Compound & Symmetry & Method & Result \\
\hline
Ta$_{2}$O$_{3}$BrCl$_{3}$ & #8 & r2SCAN, of the electrons alone & birefringence 0.203; real part of the refractive index 1.972 \\
RbTlZrCl6 & F-43m & DFT (r2SCAN) & net spin moment 0.00 μB per atom \\